Relaxed structures from a DFT study of the etch step (*C)2(*CH)CH → the surface without it + CH2(g) (CH2 leaving, with its neighbour's H) on diamond(100)-(2×1), with one H on each dimer atom

They can include metastable forms and reference structures, such as a clean host or a free molecule. Learned potentials proposed many of the starting structures, and made any amorphous part.

A slab (C127H30), relaxed in r2SCAN+rVV10 with the first 64 atoms held:
157
Lattice="10.0616 0 0 0 10.0616 0 0 0 22.5" pbc="T T F"
H 0 0.053 6.001
H 2.515 0.054 6
H 5.031 0.055 6
H 7.546 0.054 6
H 0 2.539 6.028
H 2.516 2.54 6.028
H 5.031 2.541 6.029
H 7.546 2.54 6.028
H 0 5.085 6
H 2.516 5.085 6
H 5.031 5.085 6.001
H 7.546 5.085 6
H 0 7.57 6.028
H 2.517 7.57 6.029
H 5.031 7.57 6.028
H 7.544 7.57 6.029
C 0 0.473 7.012
C 2.515 0.473 7.012
C 5.031 0.474 7.012
C 7.546 0.473 7.012
C 0 2.096 7.029
C 2.516 2.097 7.029
C 5.031 2.097 7.03
C 7.546 2.097 7.029
C 0 5.504 7.012
C 2.516 5.504 7.012
C 5.031 5.504 7.012
C 7.546 5.504 7.012
C 0 7.127 7.03
C 2.516 7.127 7.03
C 5.031 7.127 7.029
C 7.546 7.127 7.03
C 1.258 0.11 7.818
C 3.773 0.11 7.818
C 6.288 0.11 7.818
C 8.804 0.11 7.818
C 1.258 2.446 7.843
C 3.773 2.446 7.844
C 6.289 2.446 7.844
C 8.804 2.446 7.843
C 1.258 5.141 7.818
C 3.773 5.141 7.819
C 6.288 5.141 7.819
C 8.804 5.141 7.818
C 1.258 7.477 7.843
C 3.774 7.477 7.843
C 6.288 7.477 7.843
C 8.804 7.477 7.843
C 1.258 3.808 8.638
C 3.773 3.808 8.638
C 6.289 3.808 8.638
C 8.804 3.808 8.638
C 1.258 8.839 8.638
C 3.774 8.839 8.638
C 6.288 8.839 8.638
C 8.804 8.839 8.638
C 1.258 1.258 8.823
C 3.773 1.258 8.823
C 6.288 1.258 8.823
C 8.804 1.258 8.823
C 1.258 6.289 8.823
C 3.774 6.289 8.824
C 6.288 6.289 8.824
C 8.804 6.289 8.823
C 0.002 3.807 9.561
C 2.515 3.81 9.566
C 5.029 3.807 9.561
C 7.546 3.805 9.559
C 2.516 8.84 9.568
C 5.036 8.838 9.569
C 7.546 8.84 9.561
C 10.057 8.838 9.569
C 0.001 1.262 9.672
C 2.515 1.261 9.676
C 5.03 1.262 9.672
C 7.546 1.262 9.668
C 2.516 6.295 9.681
C 5.035 6.293 9.681
C 7.546 6.288 9.671
C 10.058 6.293 9.68
C 0.001 2.554 10.454
C 2.515 2.557 10.457
C 5.03 2.554 10.454
C 7.546 2.552 10.452
C 2.516 7.592 10.468
C 5.04 7.585 10.471
C 7.546 7.577 10.452
C 10.053 7.585 10.471
C 0.003 0.01 10.56
C 2.516 0.008 10.571
C 5.028 0.01 10.561
C 7.546 0.016 10.552
C 0.003 5.037 10.566
C 2.516 5.044 10.576
C 5.028 5.036 10.566
C 7.546 5.031 10.56
C 1.258 2.56 11.308
C 3.773 2.56 11.308
C 6.288 2.552 11.303
C 8.805 2.552 11.303
C 1.247 7.595 11.324
C 3.784 7.595 11.324
C 6.339 7.594 11.338
C 8.754 7.594 11.337
C 1.253 0.012 11.497
C 3.778 0.012 11.497
C 6.299 0.011 11.485
C 8.793 0.011 11.484
C 1.256 5.044 11.501
C 3.775 5.044 11.501
C 6.284 5.017 11.474
C 8.809 5.017 11.474
C 1.257 1.373 12.288
C 3.774 1.373 12.288
C 6.29 1.368 12.284
C 8.803 1.368 12.284
C 1.257 3.707 12.315
C 3.774 3.707 12.315
C 6.289 3.697 12.303
C 8.804 3.697 12.303
C 1.248 6.411 12.304
C 3.783 6.411 12.304
C 6.312 6.374 12.31
C 8.781 6.374 12.31
C 1.239 8.749 12.322
C 3.792 8.749 12.322
C 6.314 8.768 12.258
C 8.779 8.768 12.257
C 2.515 1.721 13.102
C 5.033 1.719 13.1
C 7.546 1.716 13.098
C 10.06 1.719 13.1
C 2.515 3.344 13.121
C 5.034 3.342 13.117
C 7.546 3.34 13.111
C 10.058 3.342 13.117
C 7.546 6.361 13.123
C 2.515 6.762 13.116
C 5.055 6.757 13.118
C 10.037 6.757 13.117
C 2.515 8.382 13.137
C 5.106 8.376 13.141
C 9.986 8.376 13.141
H 2.515 1.28 14.104
H 5.035 1.278 14.101
H 7.546 1.269 14.096
H 10.058 1.278 14.101
H 2.515 3.762 14.132
H 5.045 3.764 14.126
H 7.546 3.778 14.113
H 10.048 3.764 14.126
H 2.515 6.323 14.118
H 5.061 6.325 14.121
H 10.031 6.325 14.12
H 2.515 8.799 14.148
H 5.089 8.797 14.148
H 10.004 8.796 14.148

A slab (C127H30), relaxed in r2SCAN+rVV10 with the first 64 atoms held:
157
Lattice="10.0616 0 0 0 10.0616 0 0 0 22.5" pbc="T T F"
H 0 0.053 6
H 2.515 0.054 6
H 5.031 0.055 6
H 7.546 0.054 6
H 0 2.539 6.028
H 2.516 2.54 6.028
H 5.031 2.541 6.029
H 7.546 2.54 6.028
H 0 5.085 6
H 2.516 5.085 6
H 5.031 5.085 6.001
H 7.546 5.085 6
H 0 7.57 6.028
H 2.517 7.57 6.029
H 5.031 7.57 6.028
H 7.544 7.57 6.029
C 0 0.473 7.012
C 2.515 0.473 7.012
C 5.031 0.474 7.012
C 7.546 0.473 7.012
C 0 2.096 7.029
C 2.515 2.097 7.029
C 5.031 2.097 7.03
C 7.546 2.097 7.029
C 0 5.504 7.012
C 2.515 5.504 7.012
C 5.031 5.504 7.012
C 7.546 5.504 7.012
C 0 7.127 7.03
C 2.516 7.127 7.03
C 5.031 7.127 7.029
C 7.546 7.127 7.03
C 1.258 0.11 7.818
C 3.773 0.11 7.818
C 6.288 0.11 7.818
C 8.804 0.11 7.818
C 1.258 2.446 7.843
C 3.773 2.446 7.844
C 6.289 2.446 7.844
C 8.804 2.446 7.843
C 1.258 5.141 7.818
C 3.773 5.141 7.819
C 6.288 5.141 7.819
C 8.804 5.141 7.818
C 1.258 7.477 7.843
C 3.774 7.477 7.843
C 6.288 7.477 7.843
C 8.804 7.477 7.843
C 1.258 3.808 8.638
C 3.773 3.808 8.638
C 6.289 3.808 8.638
C 8.804 3.808 8.638
C 1.258 8.839 8.638
C 3.773 8.839 8.638
C 6.288 8.839 8.638
C 8.804 8.839 8.638
C 1.258 1.258 8.823
C 3.773 1.258 8.823
C 6.288 1.258 8.823
C 8.804 1.258 8.823
C 1.258 6.289 8.823
C 3.773 6.289 8.824
C 6.288 6.289 8.824
C 8.804 6.289 8.823
C 0.001 3.807 9.562
C 2.515 3.811 9.566
C 5.03 3.807 9.562
C 7.546 3.803 9.558
C 2.516 8.84 9.568
C 5.035 8.838 9.568
C 7.546 8.84 9.559
C 10.058 8.838 9.568
C 0.001 1.262 9.672
C 2.515 1.262 9.676
C 5.03 1.262 9.672
C 7.546 1.262 9.668
C 2.515 6.295 9.681
C 5.035 6.293 9.681
C 7.546 6.288 9.671
C 10.058 6.293 9.68
C 7.546 7.579 10.45
C 0.001 2.554 10.454
C 2.515 2.557 10.458
C 5.03 2.554 10.455
C 7.546 2.552 10.452
C 2.515 7.591 10.468
C 5.04 7.586 10.469
C 10.052 7.586 10.469
C 0.003 0.009 10.56
C 2.515 0.008 10.571
C 5.028 0.009 10.56
C 7.546 0.015 10.552
C 0.002 5.039 10.569
C 2.515 5.045 10.576
C 5.028 5.039 10.569
C 7.546 5.031 10.56
C 1.258 2.56 11.308
C 3.773 2.56 11.308
C 6.288 2.55 11.303
C 8.805 2.55 11.303
C 1.247 7.595 11.324
C 3.784 7.595 11.324
C 6.34 7.593 11.334
C 8.753 7.593 11.334
C 1.253 0.012 11.497
C 3.778 0.012 11.497
C 6.299 0.01 11.485
C 8.793 0.01 11.485
C 1.255 5.045 11.503
C 3.775 5.045 11.503
C 6.289 5.012 11.474
C 8.803 5.012 11.474
C 1.257 1.373 12.288
C 3.774 1.373 12.288
C 6.29 1.366 12.284
C 8.803 1.366 12.284
C 1.256 3.707 12.315
C 3.775 3.707 12.316
C 6.29 3.695 12.304
C 8.802 3.695 12.304
C 1.246 6.412 12.305
C 3.785 6.412 12.305
C 6.323 6.387 12.311
C 8.77 6.387 12.311
C 1.24 8.748 12.321
C 3.791 8.748 12.321
C 6.309 8.766 12.256
C 8.784 8.766 12.256
C 2.515 1.721 13.102
C 5.033 1.719 13.1
C 7.546 1.714 13.098
C 10.06 1.719 13.1
C 2.515 3.344 13.122
C 5.035 3.341 13.117
C 7.546 3.336 13.112
C 10.058 3.341 13.117
C 7.546 6.299 13.14
C 2.515 6.763 13.117
C 5.059 6.758 13.117
C 10.033 6.758 13.117
C 2.515 8.382 13.137
C 5.105 8.375 13.14
C 9.987 8.375 13.14
H 2.515 1.28 14.104
H 5.035 1.278 14.101
H 7.546 1.265 14.095
H 10.058 1.278 14.101
H 2.515 3.762 14.133
H 5.048 3.765 14.125
H 7.546 3.784 14.108
H 10.044 3.766 14.125
H 2.515 6.324 14.119
H 5.075 6.325 14.119
H 10.017 6.324 14.119
H 2.515 8.8 14.147
H 5.089 8.797 14.147
H 10.003 8.797 14.147

A slab (C127H30), relaxed in r2SCAN+rVV10 with the first 64 atoms held:
157
Lattice="10.0616 0 0 0 10.0616 0 0 0 22.5" pbc="T T F"
H 0 0.053 6
H 2.515 0.054 6
H 5.031 0.055 6
H 7.546 0.054 6
H 0 2.539 6.028
H 2.516 2.54 6.028
H 5.031 2.541 6.029
H 7.546 2.54 6.028
H 0 5.085 6
H 2.516 5.085 6
H 5.031 5.085 6.001
H 7.546 5.085 6
H 0 7.57 6.028
H 2.517 7.57 6.029
H 5.031 7.57 6.028
H 7.544 7.57 6.029
C 0 0.473 7.012
C 2.515 0.473 7.012
C 5.031 0.474 7.012
C 7.546 0.473 7.012
C 0 2.096 7.029
C 2.515 2.097 7.029
C 5.031 2.097 7.03
C 7.546 2.097 7.029
C 0 5.504 7.012
C 2.515 5.504 7.012
C 5.031 5.504 7.012
C 7.546 5.504 7.012
C 0 7.127 7.03
C 2.516 7.127 7.03
C 5.031 7.127 7.029
C 7.546 7.127 7.03
C 1.258 0.11 7.818
C 3.773 0.11 7.818
C 6.288 0.11 7.818
C 8.804 0.11 7.818
C 1.258 2.446 7.843
C 3.773 2.446 7.844
C 6.289 2.446 7.844
C 8.804 2.446 7.843
C 1.258 5.141 7.818
C 3.773 5.141 7.819
C 6.288 5.141 7.819
C 8.804 5.141 7.818
C 1.258 7.477 7.843
C 3.774 7.477 7.843
C 6.288 7.477 7.843
C 8.804 7.477 7.843
C 1.258 3.808 8.638
C 3.773 3.808 8.638
C 6.289 3.808 8.638
C 8.804 3.808 8.638
C 1.258 8.839 8.638
C 3.773 8.839 8.638
C 6.288 8.839 8.638
C 8.804 8.839 8.638
C 1.258 1.258 8.823
C 3.773 1.258 8.823
C 6.288 1.258 8.823
C 8.804 1.258 8.823
C 1.258 6.289 8.823
C 3.773 6.289 8.824
C 6.288 6.289 8.824
C 8.804 6.289 8.823
C 0.001 3.808 9.56
C 2.515 3.808 9.565
C 5.03 3.808 9.56
C 7.546 3.808 9.557
C 2.516 8.836 9.57
C 5.035 8.838 9.569
C 7.546 8.841 9.559
C 10.058 8.838 9.569
C 0.001 1.263 9.673
C 2.515 1.258 9.677
C 5.03 1.263 9.674
C 7.546 1.266 9.669
C 2.515 6.291 9.679
C 5.035 6.293 9.679
C 7.546 6.291 9.671
C 10.058 6.294 9.679
C 7.546 7.593 10.45
C 0.001 2.557 10.454
C 2.515 2.554 10.458
C 5.03 2.557 10.455
C 7.546 2.559 10.452
C 2.515 7.581 10.469
C 5.04 7.586 10.47
C 10.052 7.586 10.47
C 0.002 0.008 10.568
C 2.515 0.003 10.575
C 5.029 0.008 10.569
C 7.546 0.014 10.56
C 0.003 5.037 10.56
C 2.515 5.039 10.571
C 5.028 5.037 10.561
C 7.546 5.031 10.552
C 1.258 2.556 11.308
C 3.773 2.556 11.308
C 6.288 2.565 11.303
C 8.805 2.565 11.303
C 1.247 7.582 11.324
C 3.784 7.582 11.324
C 6.34 7.582 11.335
C 8.753 7.582 11.334
C 1.255 0.003 11.502
C 3.776 0.003 11.502
C 6.289 0.033 11.473
C 8.804 0.032 11.473
C 1.253 5.037 11.497
C 3.778 5.037 11.498
C 6.299 5.039 11.486
C 8.794 5.039 11.486
C 6.309 6.374 12.231
C 8.783 6.374 12.231
C 1.256 1.37 12.291
C 3.775 1.37 12.291
C 6.29 1.381 12.279
C 8.803 1.381 12.279
C 1.257 3.704 12.313
C 3.774 3.704 12.313
C 6.29 3.711 12.309
C 8.803 3.711 12.309
C 1.239 6.391 12.297
C 3.792 6.391 12.297
C 1.246 8.727 12.329
C 3.785 8.727 12.329
C 6.323 8.755 12.337
C 8.769 8.755 12.337
C 2.515 1.721 13.104
C 5.035 1.723 13.1
C 7.546 1.727 13.094
C 10.058 1.723 13.1
C 2.515 3.343 13.12
C 5.033 3.345 13.118
C 10.059 3.345 13.118
C 7.546 3.351 13.115
C 2.515 6.746 13.121
C 5.107 6.752 13.125
C 9.986 6.752 13.125
C 2.515 8.365 13.134
C 5.059 8.37 13.134
C 10.033 8.37 13.134
C 7.546 8.827 13.17
H 2.515 1.281 14.107
H 5.048 1.277 14.099
H 7.546 1.258 14.081
H 10.044 1.277 14.099
H 2.515 3.763 14.13
H 5.035 3.765 14.128
H 7.546 3.775 14.123
H 10.058 3.765 14.128
H 2.515 6.307 14.122
H 5.09 6.31 14.123
H 10.003 6.31 14.123
H 2.515 8.782 14.145
H 5.075 8.781 14.145
H 10.018 8.781 14.145
